Calculated properties

| Crystal | Symmetry | System | Functional | Remark | Result |
|---|---|---|---|---|---|
| FePdPt2O6 | Cmmm | - | HSE06 | - | electronic contribution to the dielectric constant 7.28; refractive index 2.70; birefringence Δn 0.156; R (below Eg) 0.211; electronic contribution to the polarizability 18.1 Å³ per formula unit |
| GeSiS3 | P21/c | - | r²SCAN+rVV10 | - | phonon free energy Fph(50 K) 47 meV per atom; phonon free energy Fph(100 K) 43 meV per atom; phonon free energy Fph(200 K) 28 meV per atom; phonon free energy Fph(298 K) 3 meV per atom; phonon free energy Fph(600 K) -112 meV per atom; phonon free energy Fph(1000 K) -322 meV per atom |
| Co(BF4)2 | C2/c | - | r²SCAN+U+rVV10 | without LO-TO splitting | highest-frequency Γ mode without LO–TO splitting 1261 1/cm |
| Zr6C5O | C2/m | - | r2SCAN | - | volume per atom 12.9 Å3/atom |
| anti-CdCl2-type Cs2O | - | conduction electrons | r²SCAN + SOC | - | S at carrier concentration 1e+18 cm⁻³ and T = 900 K -514 μV K⁻¹; S at carrier concentration 1e+19 cm⁻³ and T = 900 K -318 μV K⁻¹; S at carrier concentration 1e+20 cm⁻³ and T = 900 K -141 μV K⁻¹ |
| Pb3Mg3(TeO6)(PO4)2 | P321 | - | r2SCAN | signs depend on the cell's orientation | second-order NLO tensor element d11 -4.42 pm/V |
| SrZn2As2 | P-3m1 | - | r2SCAN | - | Sr-projected mean phonon frequency 116 1/cm; Zn-projected mean phonon frequency 127 1/cm; As-projected mean phonon frequency 159 1/cm |
| CuAl3Se5 | P1 | holes | r²SCAN + SOC | - | S at carrier concentration 1e+18 cm⁻³ and T = 300 K 626 μV K⁻¹; S at carrier concentration 1e+19 cm⁻³ and T = 300 K 429 μV K⁻¹; S at carrier concentration 1e+20 cm⁻³ and T = 300 K 245 μV K⁻¹; S at carrier concentration 1e+21 cm⁻³ and T = 300 K 111 μV K⁻¹ |
| MgVO3 | Cmcm | - | PBEsol+U | - | electronic contribution to the dielectric constant 3.34; ε_ionic 3.01; refractive index 1.83; birefringence Δn 0.197; R (below Eg) 0.086; electronic contribution to the polarizability 7.29 Å³ per formula unit |
| UB4O8 | C2/c | temp. 600 K | r²SCAN+U | - | a-axis phonon thermal conductivity κph 6.1 W/(m·K); b-axis lattice thermal conductivity 6.6 W/(m·K); c-axis lattice thermal conductivity 6.8 W/(m·K) |
| HfZr2Pt4Sb4 | I-42m | - | r2SCAN | - | wavenumber of the most intense infrared band 167 1/cm; integrated IR intensity (strongest peak) 327 km/mol; total intensity of the IR-active modes 1200 km/mol; highest polar longitudinal optical phonon frequency 231 1/cm |
| Na2Mg(SeO4)2·2H2O | P-1 | - | r2SCAN | without LO-TO splitting | highest-frequency Γ mode without LO–TO splitting 3432 1/cm |
| Sr3ZnPtO6 | R-3c | hole carriers | HSE06 + SOC | - | S at carrier concentration 1e+18 cm⁻³ and T = 900 K 781 μV K⁻¹; S at carrier concentration 1e+19 cm⁻³ and T = 900 K 583 μV K⁻¹; S at carrier concentration 1e+20 cm⁻³ and T = 900 K 384 μV K⁻¹; S at carrier concentration 1e+21 cm⁻³ and T = 900 K 180 μV K⁻¹ |
| Ba3SrRu2O9 | P-3m1 | - | r2SCAN | - | phonon free energy Fph(50 K) 54 meV per atom; phonon free energy Fph(100 K) 51 meV per atom; phonon free energy Fph(200 K) 37 meV per atom; phonon free energy Fph(298 K) 15 meV per atom; phonon free energy Fph(600 K) -91 meV per atom; phonon free energy Fph(1000 K) -289 meV per atom |
| Tl2HgSnTe4 | I-42m | - | r²SCAN + SOC | The undoped crystal's own electrons and holes change the coefficient by 10 μV/K or more up to 10¹⁸ per cm³ at 300 K, up to 10¹⁹ at 600 K and up to 10²⁰ at 900 K, and the second set's often at heavier doping and lower temperature too. Those values, of which some even have their sign reversed, hang on the gap, and on giving electrons and holes the same relaxation time. r2SCAN usually makes a gap too narrow. HSE06 gives these bands a gap of 0.38 eV | intrinsic S at room temperature -212 μV K⁻¹; intrinsic S at 600 K -157 μV K⁻¹; intrinsic S at 900 K -144 μV K⁻¹ |
| SnTe | Pnma | temp. 300 K | r²SCAN+rVV10 | - | v_median of heat carriers along the axis of largest κ 1.1 km s⁻¹; median lifetime of heat-carrying phonons along the direction of highest thermal conductivity 8.9 ps |